{"formula": "La5AgTi2O7S5", "sg": "Pnma", "xc": "DFT-r2SCAN", "electron mass (along b) [m_e]": 1.3}